Q: What does GLLB-SC give for ScGaN2 (C2/m)?
A: The effective mass of electrons is 0.22 m_0.

Q: What does TASK give for ordered GeS$_{0.5}$Se$_{0.5}$ (R$\bar{3}$m, #166) (remark: doubtful: the gap is so narrow that the bands may be inverted)?
A: The effective mass of electrons is 0.12 m_0.

Task: estimate the PBEsol+SOC result for cubic BaZrO3 (Pm-3m).
Answer: effective mass of electrons 0.50 m_0

Q: What does mBJ give for smithsonite (ZnCO3) (R-3c) (+3% biaxial strain in the (10-10) plane)?
A: The effective mass of electrons is 0.82 m_0.